| formula | space group | system | functional | VBM depth below vacuum [eV] |
|---|---|---|---|---|
| (0 1 0)-oriented PdNaKS$_{2}$ surface | Cmc2$_{1}$ | 16.5 Å thick layer | HISS | 4.60 |
| (1 0 1)-oriented Sc$_{2}$Sr$_{2}$BaO$_{6}$ surface | I4/mmm | 4.0 Å thick layer | r2SCAN+D3(BJ)-ATM | 4.72 |
| (11$\bar{2}$0)-oriented CaSb surface | R3m | 4.8 Å thick layer | DFT (r2SCAN) | 3.90 |
| (11$\bar{2}$0)-oriented HgP$_{2}$ surface | P6$_{3}$/mmc | 4.9 Å thick layer | DFT (r2SCAN) | 4.89 |
| (10$\bar{1}$0)-oriented Na$_{3}$Sr$_{3}$Sb$_{2}$Bi surface | P$\bar{6}$2m | 7.1 Å thick layer | MS1 | 2.95 |
| (0 0 1)-oriented AuCsSe$_{2}$S surface | C2/c | 3.5 Å thick layer | r2SCAN+D3(BJ)+SOC | 4.93 |
| (0 0 1)-oriented TlNa$_{4}$I$_{5}$ surface | Immm | 11.5 Å thick layer | DFT (PBEsol) | 4.92 |
| (1 0 0)-oriented ZnLiPO$_{4}$ surface | I$\bar{4}$ | 4.7 Å thick layer | DFT (r2SCAN) | 7.91 |
| (0 1 0)-oriented TiZrThO$_{6}$ surface | Cm | 5.8 Å thick layer | HISS | 7.64 |
| CsLiTlBi | R3m | (11-20) surface, 7.3 Å film | DFT (PBEsol) | 3.18 |
| (1 0 0)-oriented matlockite-type TbOCl surface | - | 5.8 Å thick layer | DFT (PBEsol) | 3.90 |
| (1 0 0)-oriented La$_{2}$SrS$_{2}$F$_{4}$ surface | I4/mmm | 8.0 Å thick layer | hybrid DFT (HSE06) | 5.56 |